DFT results

[PBEsol on r2SCAN geometries] MoSi2 (I4/mmm), Cd on Mo's site (remark: not checked against measurements; may not be converged with the cell's size): solution energy (against bulk Cd and bulk Mo) = 4.82 eV